Fe-Co-Pt-Ni compound FeCoPt4Ni2 (I4/mmm, tetragonal), (100)-oriented surface, 5.7 Å thin film / DFT-PBEsol / surface energy: 2.6 J/m²
Yb-Ga-Al compound YbGa2Al2 (I4/mmm, tetragonal), (100)-oriented surface, 4.1 Å thin film / DFT-PBEsol / surface energy: 1.1 J/m²
Mg-La-Cu-Ga compound MgLaCu2Ga2 (P-3m1, trigonal), (11-20)-oriented surface, 8.5 Å thin film / MACE-MPA-0 (machine-learned potential) / surface energy: 1.0 J/m²
Au-Ag-In compound AuAgIn (I4mm, tetragonal), (110)-oriented surface, 15.2 Å thin film / DFT-HSE06 (remark: doubtful: it includes the strain energy of another functional's geometry) / surface energy: 0.4 J/m²
Co-Pt compound Co2Pt (I41/amd, tetragonal), (001)-oriented surface, 11.0 Å thin film / DFT-r2SCAN (remark: doubtful: it includes the strain energy of another functional's geometry) / surface energy: 1.9 J/m²
Ag9Cu (P4/m), (101) surface, 10.1 Å film / MACE-MPA-0 (machine-learned potential) / surface energy: 0.9 J/m²
AlIn2N2As (100) surface (Imm2, orthorhombic), 7.3 Å thin film / DFT-HSE06 (remark: doubtful: it includes the strain energy of another functional's geometry) / surface energy: 0.9 J/m²
Ga2AlAs3 (gallium aluminum arsenide) (C2, monoclinic), (100)-oriented surface, 12.0 Å thin film / DFT-r2SCAN / surface energy: 0.8 J/m²
Mn-Fe compound MnFe (P-3m1, trigonal), (10-10)-oriented surface, 4.2 Å thin film / DFT-PBEsol (remark: doubtful) / surface energy: 3.3 J/m²
CsMnBr3 (P63/mmc), (10-10) surface, 6.5 Å film / SevenNet-l3i5 (machine-learned potential) (remark: not the ground state) / surface energy: 0.0 J/m²
Au3Ag2In (Pmmn), (100) surface, 7.2 Å film / DFT-r2SCAN / surface energy: 0.8 J/m²
Pt-Au compound PtAu (P4/nmm, tetragonal), (100)-oriented surface, 11.2 Å thin film / WC (remark: doubtful: it includes the strain energy of another functional's geometry) / surface energy: 2.0 J/m²
Y4BiTe3 (yttrium bismuth telluride) (I4/mmm, tetragonal), (100)-oriented surface, 15.3 Å thin film / DFT (LDA) (remark: doubtful: it includes the strain energy of another functional's geometry) / surface energy: 0.6 J/m²
Rh-Cu compound Rh3Cu (P-6m2, hexagonal), (11-20)-oriented surface, 8.0 Å thin film / r²SCAN-L (remark: doubtful: it includes the strain energy of another functional's geometry) / surface energy: 2.1 J/m²
Au-Bi compound Au2Bi3 (P63/mmc, hexagonal), (0001)-oriented surface, 20.0 Å thin film / DFT (LDA) (remark: doubtful: it includes the strain energy of another functional's geometry) / surface energy: 0.8 J/m²
Ta4Al5 (I4/mmm), (100) surface, 8.8 Å film / DFT-PBEsol / surface energy: 2.1 J/m²